Crystal & Case & Method & Remark & Shortest C–Ru bond length between adsorbate and surface [Å] & Shortest H–Ru bond length between adsorbate and surface [Å] & Shortest O–Ru bond length between adsorbate and surface [Å] & Longest Al-C bond length in the adsorbate [Å] & Adsorbate C–H bond length [Å] & Longest Al-O bond length in the adsorbate [Å] \\
\hline
Al(hfac)(CH3)2 adsorbed on Ru(0001) & hfac: hexafluoroacetylacetonate & rev-vdW-DF2 & some starts fell apart, so it may be short-lived & 2.15 & 1.99 & 2.13 & 2.02 & 1.14 & 1.85 \\